Computed values

Ag$_{2}$AlInSeS$_{3}$ (P1) was studied in TPSSh (remark: doubtful: it includes the strain energy of another functional's geometry), where its enthalpy of mixing ΔH$_{mix}$ from the C2 end members Ag$_{2}$In$_{2}$SeS$_{3}$ and Ag$_{2}$Al$_{2}$SeS$_{3}$ equals 1.297 meV/atom.